Task: estimate the r2SCAN+rVV10 with HSE06 band edges result for a Nb2CS2 contact to phosphorene monolayer (remark: this method failed a lab check: a barrier's change between two contacts, against spectra).
Answer: Schottky barrier to the conduction band 1.30 eV and Schottky barrier to the valence band 0.214 eV

Q: What does DFT-r2SCAN give for titanium niobium carbide (Ti2NbC3) [Pnma]?
A: The density is 5.90 g/cm3, the decomposition energy (negative if stable) is -2 meV atom⁻¹, the cohesive energy (E_coh) is 7.34 eV atom⁻¹ and the electronic DOS g(EF) is 0.25 per eV per atom.